First-principles data

Within G₀W₀@r2SCAN (with r2SCAN's spin-orbit coupling added), CsTeSe$_3$ (P2$_1$/c, no. 14) is found to have a theoretical G0W0+SOC direct band gap of 1.68 eV and a smallest vertical gap minus band gap by single-shot GW including spin-orbit effects of 0.18 eV.
SrWN$_3$ (P1, no. 1) was studied in G₀W₀@r2SCAN (with r2SCAN's spin-orbit coupling added), where its theoretical G0W0+SOC direct band gap equals 2.22 eV and its smallest vertical gap minus band gap by single-shot GW including spin-orbit effects equals 0.29 eV.
ordered Ge$_{0.25}$Si$_{0.75}$O$_2$ (P3$_2$21, no. 154) was studied in G₀W₀@r2SCAN (with r2SCAN's spin-orbit coupling added), where its theoretical G0W0+SOC direct band gap equals 8.89 eV and its smallest vertical gap minus band gap by single-shot GW including spin-orbit effects equals 0.04 eV.
Within G₀W₀@r2SCAN (with r2SCAN's spin-orbit coupling added), BeGeAsP (Cc, no. 9) is found to have a theoretical G0W0+SOC direct band gap of 1.88 eV and a smallest vertical gap minus band gap by single-shot GW including spin-orbit effects of 0.34 eV.
B4 MgSe was studied in G₀W₀@r2SCAN (with r2SCAN's spin-orbit coupling added), where its theoretical G0W0+SOC direct band gap equals 4.47 eV and its smallest vertical gap minus band gap by single-shot GW including spin-orbit effects equals 0.00 eV.
Within G₀W₀@r2SCAN (with r2SCAN's spin-orbit coupling added), CdHfN$_2$ (P3m1, no. 156) is found to have a theoretical G0W0+SOC direct band gap of 2.02 eV and a smallest vertical gap minus band gap by single-shot GW including spin-orbit effects of 0.00 eV.
Within G₀W₀@r2SCAN, rock-salt MgS is found to have a theoretical G0W0+SOC direct band gap of 5.72 eV and a smallest vertical gap minus band gap by single-shot GW including spin-orbit effects of 0.94 eV.
corundum-type Mg$_4$Ta$_2$O$_9$ (P$\bar{3}$c1, no. 165) was studied in G₀W₀@r2SCAN (with r2SCAN's spin-orbit coupling added), where its theoretical G0W0+SOC direct band gap equals 6.88 eV and its smallest vertical gap minus band gap by single-shot GW including spin-orbit effects equals 0.00 eV.